Compound	Symmetry	Theory	Calculated lowest direct band-gap energy E_dir [eV]
CaSrHf2O6	No. 38	revPBE	4.386